DFT results

| Formula | Space group | Case | Functional | Remark | Result |
|---|---|---|---|---|---|
| amorphous ZrO2 between Pt(111) electrodes | - | Pt atom (bonded to 1 O at 2.10 Å and 9 Pt at 2.72 to 2.88 Å; in the electrode's outer plane) in a stack | LAK ΔSCF on r²SCAN geometries | atoms' shifts narrowly missed their lab check; one small model of the interface | Pt 4f core-level shift (CLS) with respect to the mean line inside the electrode 0.50 eV |
| monoclinic HfO2(010) between Pt(111) electrodes | - | Pt atom (bonded to 9 Pt at 2.72 to 2.94 Å; in the electrode's outer plane) in a stack | r²SCAN ΔSCF | atoms' shifts narrowly missed their lab check; one small model of the interface | Pt 4f core-level shift (CLS) with respect to the mean line inside the electrode -0.49 eV |
| α-Al2O3 | R-3c, #167 | platinum-for-aluminum substitution, charge -3, atom: Pt with 3 O at 1.96 to 2.37 Å and 1 Al at 2.42 Å, part of the defect | HSE06 ΔSCF on r²SCAN geometries | such values missed their lab check, which had only other elements | Pt 4f XPS chemical shift vs. Pt on the Al site (q = +1) -8.58 eV |